DFT results

At the PBE level, W₃VS₂Se₆ in Pm, #6 (remark: doubtful: it includes the strain energy of another functional's geometry) shows an E_form of -0.6 eV/atom. At the r2SCAN level, hafnium orthosilicate (HfSiO₄) in C2, #5 (remark: doubtful: it includes the strain energy of another functional's geometry) shows an E_form of -3.2 eV/atom. In experiments on HfSiO4 (hafnon (zircon structure), I41/amd), the formation enthalpy is -2050.6 kJ/mol (298 K, drop solution calorimetry).